Calculated properties

PBEsol gives tetragonal Ba4Hf3PbO12 (P4/mmm) a wavenumber of the lowest-lying optical phonon at the Brillouin zone centre (negative if imaginary) of 51.14 cm^-1, a mean high-frequency relative permittivity of 5.121 and an isotropically averaged refractive index n(λ → ∞) of 2.263.